| formula | symmetry | case | theory | DOS within ~0.4 eV of EF [states/eV per atom] |
|---|---|---|---|---|
| Si6CGe5 | Pm | neutral Ge vacancy (site 5 of 5), cell size N_atoms = 24 | rev-vdW-DF2 | 0.211 |